Calculated properties

Calculations on Cl6Cs2Ta in Fm-3m with r²SCAN+rVV10 yield a NV (300 K) of 7.9e+20 cm⁻³.

Calculations on C6H6N4NiS2 in P212121 with r²SCAN+rVV10 yield a NV (300 K) of 4.8e+20 cm⁻³, an energy offset ΔE to the next same-spin valence band of 0.00 eV and an absolute VBM↑–VBM↓ separation of 0.10 eV.

Calculations on LaNp3Rb4S8 in R-3m with r²SCAN+rVV10 yield a NV (300 K) of 7.8e+19 cm⁻³, an energy offset ΔE to the next same-spin valence band of 0.00 eV and an absolute VBM↑–VBM↓ separation of 2.15 eV.

Calculations on AgAuBr6Rb in P1 with r²SCAN+rVV10 yield a NV (300 K) of 2e+20 cm⁻³, an energy offset ΔE to the next same-spin valence band of 0.42 eV and an absolute VBM↑–VBM↓ separation of 0.40 eV.

Calculations on Cs2MnS4V in Fddd with r²SCAN+rVV10 yield a NV (300 K) of 3.3e+20 cm⁻³, an energy offset ΔE to the next same-spin valence band of 0.00 eV and an absolute VBM↑–VBM↓ separation of 0.54 eV.

With r²SCAN+rVV10, we obtain for C18H12CuN2O2 in P2_1/c a NV (300 K) of 4.4e+20 cm⁻³, an energy offset ΔE to the next same-spin valence band of 0.00 eV and an absolute VBM↑–VBM↓ separation of 0.05 eV.

With DFT (r2SCAN), we obtain for Ba2GaNpO6 in Fm-3m a NV (300 K) of 6.7e+19 cm⁻³, an energy offset ΔE to the next same-spin valence band of 0.81 eV and an absolute VBM↑–VBM↓ separation of 1.90 eV.

Calculations on SrLaMnRuO6 in Pc with r²SCAN+U yield a NV (300 K) of 4.8e+19 cm⁻³, an energy offset ΔE to the next same-spin valence band of 0.00 eV and an absolute VBM↑–VBM↓ separation of 0.86 eV.

With DFT (r2SCAN), we obtain for AgBi6O20P4 in P-1 a NV (300 K) of 2.2e+20 cm⁻³, an energy offset ΔE to the next same-spin valence band of 0.20 eV and an absolute VBM↑–VBM↓ separation of 0.24 eV.

With DFT (r2SCAN), we obtain for IrO6Sr3 in R-3 a NV (300 K) of 1.3e+20 cm⁻³, an energy offset ΔE to the next same-spin valence band of 0.00 eV and an absolute VBM↑–VBM↓ separation of 0.17 eV.

Calculations on Co2F5 in P-1 with r²SCAN+U yield a NV (300 K) of 1.7e+21 cm⁻³, an energy offset ΔE to the next same-spin valence band of 0.00 eV and an absolute VBM↑–VBM↓ separation of 0.66 eV.

Calculations on Na2PbPuF8 in Pmmm with DFT (r2SCAN) yield a NV (300 K) of 2.1e+20 cm⁻³, an energy offset ΔE to the next same-spin valence band of 0.50 eV and an absolute VBM↑–VBM↓ separation of 0.01 eV.

Calculations on O7Ti2V2 in P1 with r²SCAN+U yield a NV (300 K) of 1.5e+20 cm⁻³, an energy offset ΔE to the next same-spin valence band of 0.13 eV and an absolute VBM↑–VBM↓ separation of 2.81 eV.

Calculations on PbPaCl6 in C2/m with r²SCAN+rVV10 yield a NV (300 K) of 2.7e+21 cm⁻³, an energy offset ΔE to the next same-spin valence band of 2.55 eV and an absolute VBM↑–VBM↓ separation of 2.53 eV.

Calculations on CaGdNO in P4/mmm with DFT (r2SCAN) yield a NV (300 K) of 6.3e+18 cm⁻³, an energy offset ΔE to the next same-spin valence band of 0.00 eV and an absolute VBM↑–VBM↓ separation of 0.80 eV.

With r²SCAN+rVV10, we obtain for CrPu2Rb3Se6 in C2/m a NV (300 K) of 1.6e+19 cm⁻³, an energy offset ΔE to the next same-spin valence band of 0.18 eV and an absolute VBM↑–VBM↓ separation of 1.24 eV.

With r²SCAN+rVV10, we obtain for Fr2NaCmBr6 in Fm-3m a NV (300 K) of 1.9e+20 cm⁻³, an energy offset ΔE to the next same-spin valence band of 0.00 eV and an absolute VBM↑–VBM↓ separation of 0.19 eV.

Calculations on Na2CuMnCl6 in P1 with r²SCAN+U yield a NV (300 K) of 4.9e+20 cm⁻³, an energy offset ΔE to the next same-spin valence band of 0.02 eV and an absolute VBM↑–VBM↓ separation of 0.48 eV.

With r²SCAN+U, we obtain for Li12Mo5O17 in P-1 a NV (300 K) of 3.6e+20 cm⁻³, an energy offset ΔE to the next same-spin valence band of 0.02 eV and an absolute VBM↑–VBM↓ separation of 0.02 eV.

With r²SCAN+U, we obtain for FeO12P3V2 in P-1 a NV (300 K) of 2.1e+20 cm⁻³, an energy offset ΔE to the next same-spin valence band of 0.09 eV and an absolute VBM↑–VBM↓ separation of 0.61 eV.

With DFT (r2SCAN), we obtain for NbO7Si2Sr in C2 a NV (300 K) of 1.3e+21 cm⁻³.

Calculations on K2Np2S6U in C2/m with r²SCAN+rVV10 yield a NV (300 K) of 6.1e+20 cm⁻³, an energy offset ΔE to the next same-spin valence band of 0.08 eV and an absolute VBM↑–VBM↓ separation of 0.03 eV.

Calculations on H2O6PuSb in P-1 with DFT (r2SCAN) yield a NV (300 K) of 1.7e+20 cm⁻³, an energy offset ΔE to the next same-spin valence band of 0.34 eV and an absolute VBM↑–VBM↓ separation of 0.83 eV.

With r²SCAN+U, we obtain for F6LiNa2V in P2_1/c a NV (300 K) of 1.4e+21 cm⁻³ and an energy offset ΔE to the next same-spin valence band of 0.00 eV.